DFT-LDA gives MgInB2C2 (Pmm2) an E_form of 0.34 eV atom⁻¹.